SiO2(101) (α-cristobalite, 4.9 single silanols/nm²), band of the Si-O stretch of O bonded to Mo and Si (mixed with the Mo-O stretch of O bonded to Mo and Si; one mode per cell) at the reacting site after the step O-MoCl4* + H2O → O-MoCl3(OH)* + HCl (earlier: MoCl5 binds at O-H and loses Cl as HCl), cell covering 1.6 square nanometres by rev-vdW-DF2 (remark: not checked against measurements; the product may have lower forms) -> IR intensity per cell from the dynamic dipole normal to the surface 360 km/mol